Simulation summary

With HSE06+D3, we obtain for C14H12Br4 (P-1, no. 2) (at 1.5 GPa) a computed E_gap of 3.14 eV.
With PET-OMAD-S (machine-learned potential), we obtain for Pb4Sn3S6Se (Cm, no. 8) a bulk modulus B0 of 51 GPa.
Calculations on WMo15 (Pm-3m, no. 221) with PET-OMAD-S (machine-learned potential) yield a bulk modulus B0 of 261 GPa.
With DFT (r2SCAN), we obtain for Au2Ag3 (P2/m, no. 10) an atomic volume of 17.4 Å³/atom.
With DFT (PBEsol), we obtain for CaV2O5 (Pmmn, no. 59) (remark: not the ground state) an E_f of -2.60 eV atom⁻¹.
With HSE06+D3(BJ), we obtain for sulfur (P4_2/mnm, no. 136) (at 4 GPa) (remark: doubtful) a density of electronic states g(E) within roughly 0.2 eV on either side of the Fermi level of 0.324 states/eV per atom and a mean magnitude of the group velocity on the Fermi surface of 9.333 10⁵ m/s.
Calculations on ZrFeCo4 (F-43m) with DFT (PBEsol) yield a total magnetic moment per atom of 1.25 μ_B/atom.
With DFT (PBEsol), we obtain for Ac2HfN2S2 (I4/mmm, no. 139) (+1.5% uniaxial strain along [001]) an atomic volume of 19.8 Å³/atom.